First-principles data

| formula | symmetry | functional | remark | highest-frequency Γ mode without LO–TO splitting [cm^-1] |
|---|---|---|---|---|
| PbZnSSe | P3m1 | PET-OMat-S (machine-learned potential) | without LO-TO splitting | 296 |